[r²SCAN] Hf4S4Te3Se, freestanding sheet: electron affinity = 5.0 eV
[GGA-PBE] CrMn2O6, freestanding sheet: electron affinity = 7.1 eV
[r²SCAN+D3(BJ)] Mg2CaCl6 in C2/m, freestanding sheet, 1L: electron affinity = 2.4 eV
[GGA-PBE] 4H-ZnS in P63mc, (11-20) surface, 3.8 Å film: electron affinity = 2.7 eV [measured: ZnS (zincblende, F-43m): electron affinity 3.9 eV]